DFT results

Q: What does r2SCAN+rVV10 give for a free-standing (100) film of 6 cation layers cut from polar orthorhombic (Pca21) Hf0.5Zr0.5O2 (polar axis c, Hf and Zr in alternate planes, 1×2 cell, bare, doped with 1 Be for Hf and 1 O vacancy per 51 Å² cell, dopants in the second cation layer at the face with the lower vacuum level before doping) (remark: not checked against measurements; the doped film is only metastable)?
A: The mean Be ECoN is 3.9, the avg. bond length (Be) is 1.664 Å, the average atoms-in-molecules (AIM) charge on beryllium is 1.74 e, the minimum distance between Be and the oxygen vacancy is 3.16 Å and the mean change in the vectors of bonds distant from the dopant sites is 0.02 Å.